Simulation summary

crystal  system  theory  remark  average back-bond ICOHP to Nb before surface modification (bonds that stay intact, surface Nb that receives 2 added H) [eV]  final-state average ICOHP of the unbroken back bonds to Nb of surface Nb atoms having 2 added H neighbours [eV]
clean Nb(110) surface after uptake of 6.5 H atoms/nm²  0.92 nm² supercell  r2SCAN+rVV10  from a provisional projection  -2.13  -1.92